DFT results

formula	space group	method	remark	calculated bandgap [eV]
monoclinic Tl2EuCl8	P2/c	r2SCAN+rVV10	-	0.00
hexagonal Ba2Au2BiSb	P-6m2	HSE06 hybrid DFT	-	0.00
hexagonal NdHoH2Cl4	P-6m2	HSE06 hybrid DFT	4f levels left out	5.10
Na2UPuSe4	P2/m	HSE06 hybrid DFT	-	0.52